1. NaOH in R3m: GW (G0W0@PBE) calculated smallest valence-to-conduction band gap at the same k-point 6.431 eV
2. YZnSn in P6$_{3}$/mmc, No. 194: LDA DOS within ~0.2 eV of E$_{F}$ 0.494 states/eV per atom
3. In$_{2}$HfBr$_{2}$I$_{4}$ in C2/m, No. 12, +1.5% biaxial strain in the (100) plane: HSE12s calculated smallest valence-to-conduction band gap at the same k-point 2.917 eV
4. pyrite-type SiN$_{2}$, +1.2% biaxial strain in the (001) plane: GFN1-xTB (tight binding) (remark: doubtful) CBM effective mass 1.89 m₀
5. Cs2KCrF6 in Fm-3m: PBEsol+SOC largest local spin magnetic moment μ$_{spin}$ 2.792 Bohr magnetons, maximum absolute local orbital moment 0.036 Bohr magnetons
6. Sc2Co3In in P63/mmc: HSE calculated bandgap energy 0.00 eV
7. Ca$_{2}$SnI$_{6}$ in R$\bar{3}$m, No. 166: r²SCAN calculated smallest valence-to-conduction band gap at the same k-point 2.487 eV
8. Cd$_{4}$ZnSTeSe$_{3}$ in C2, No. 5, +1.6% uniaxial strain along [010]: GGA-PBEsol mean atomic volume 27.2 A^3/atom